crystal & symmetry & system & functional & remark & result \\
\hline
wurtsalt N₂ZnZr & P3m1 & (112̄0) face, N2ZnZr termination above N2ZnZr, from the bulk band edges & r²SCAN & - & ionization potential (IP) 4.27 eV \\
Bi₆O₁₂W & R3̄ & nitrogen on the oxygen site (N_O), 18f site at (0.04, 0.17, 0.88), most favorable growth conditions for the defect & r2SCAN+rVV10 with HSE06 band edges & - & ΔEf(q = +3) with the Fermi energy at the VBM 0.33 eV; ΔEf(q = +2) with the Fermi energy at the VBM 1.21 eV; ΔEf(q = 0) with the Fermi energy at the VBM 3.40 eV; ΔEf(q = -1) with the Fermi energy at the VBM 4.04 eV \\
Ca₂FeGe₄Ni₃ & P4̄m2 & (100) face, CaNi₂Ge₂ termination above CaFeNiGe₂ and, on the other side, CaFeNiGe₂ termination above CaNi₂Ge₂ & r²SCAN & - & avg. surface energy γs 1.20 J/m²; mean surface stress (fxx + fyy)/2 (tension positive) 1.1 N/m \\
Si₃V₅ & P6₃/mcm & dilute P impurity & r²SCAN & it replaces Si; with a chemical potential of -0.92 eV for the replaced atom & solution energy relative to the elemental solute -1.72 eV \\
chalcopyrite-type Sb₂SnZn & - & (101) face, a half layer of Sb termination above Zn & r2SCAN+rVV10 & - & vertical relaxation of surface antimony (negative towards the centre of the slab) -0.17 Å \\
α-HfO₈W₂ & - & niobium on the hafnium site (Nb_Hf) & r2SCAN with HSE06 band edges & further charges may be stable & (+1/0) level relative to the valence band maximum 3.70 eV; (+1/0) level's depth below the conduction band minimum 1.74 eV; (0/-1) level relative to the valence band maximum 4.46 eV; (0/-1) level's depth below the conduction band minimum 0.98 eV; (-1/-2) level relative to the valence band maximum 5.11 eV; (-1/-2) level's depth below the conduction band minimum 0.33 eV \\
La4SiO8 & Pnma & C on O's site, site 4c at 0.34 0.25 0.76, in the growth that favours it most & r2SCAN with HSE06 band edges & further charges may be stable & ΔEf(q = +4) with the Fermi energy at the VBM -6.92 eV; ΔEf(q = +3) with the Fermi energy at the VBM -4.62 eV; ΔEf(q = +2) with the Fermi energy at the VBM -1.87 eV; ΔEf(q = 0) with the Fermi energy at the VBM 3.40 eV; ΔEf(q = -1) with the Fermi energy at the VBM 6.13 eV; ΔEf(q = -2) with the Fermi energy at the VBM 9.62 eV \\
Ge₂N₂O & Cmc2₁ & nitrogen self-interstitial (Nᵢ) & r2SCAN with HSE06 band edges & further charges may be stable & number of unpaired electrons in the +3 charge state 0.00; number of unpaired electrons in the +1 charge state 0.00; number of unpaired electrons in the 0 charge state 1; number of unpaired electrons in the -1 charge state 0.00; number of unpaired electrons in the -3 charge state 0.00 \\
bcc Fe & Im3̄m & (110) face, Fe termination above Fe & r²SCAN & - & sphere-integrated magnetic moment of the topmost iron atoms 2.95 μ_B \\
Ta₂W & I4/mmm & (110) face, Ta₂W termination above Ta₂W & r²SCAN & - & surface energy 2.85 J/m² \\
double perovskite Ba₂MoNiO₆ & Fm3̄m & (100) face, a half layer of Ba termination above O & r2SCAN+U & - & vertical relaxation of surface barium (negative towards the centre of the slab) -0.24 Å \\
CuIrZn₂ & P4/mmm & (111) face, CuIrZn2 termination above CuIrZn2 & r²SCAN & - & surface energy 1.45 J/m² \\
ferroelectric orthorhombic HfO₂ & - & interstitial silver atom (Agᵢ) & r2SCAN with HSE06 band edges & further charges may be stable & zero-phonon energy for hole capture at a centre of charge -1 4.11 eV; E_rel (h⁺ capture at q = -1) 0.98 eV; average phonon energy for hole capture in charge state -1 58 meV; lower limit on the Huang–Rhys factor for hole capture by a center of charge -1 17.1; classical barrier height Eb for nonradiative h⁺ capture at q = -1 2.48 eV; Eem (radiative h⁺ capture, initial charge -1) 3.12 eV \\
cubic CeO₂ & - & interstitial molybdenum atom (Moᵢ), Δμ at the growth limit of lowest defect ΔHf & r2SCAN with HSE06 band edges & further charges may be stable & formation energy for EF in the middle of the band gap -0.85 eV \\
Cu₆S₈Se₄Sn₃Zn₃ & Cm & (010) face, Cu₂S₂ (out of Cu₆S₆) termination above Zn₃Sn₃Se₄S₂, from the bulk band edges & r²SCAN & - & electron affinity 5.15 eV \\
B2 CdY & Pm3̄m & one cadmium and one yttrium atom with their lattice sites swapped, charge: 0 & r²SCAN & - & formation energy of a pair of neighbouring anti-site defects 1.91 eV \\